Simulation summary

Within r2SCAN, BaInAlF6(11-20) surface (P3m1, trigonal) (terminated by 2 F, with BaInAlF2 beneath, from the bulk band edges) is found to have an electron affinity of 1.3 eV.
Within r²SCAN+rVV10, the (210) surface of Sr3LaP3 (P213) (ending in 2 Sr over P, from the bulk band edges) is found to have an electron affinity of 1.7 eV.
Within r2SCAN, NiSi64(111) surface (P-43m, cubic) (Ni-terminated, with 16 Si beneath, from the bulk band edges) is found to have an electron affinity of 4.6 eV.
Within HSE06, KV(SO4)2(100) surface (C2/m, monoclinic) (O-terminated, with O beneath, from the bulk band edges) is found to have an electron affinity of 5.1 eV.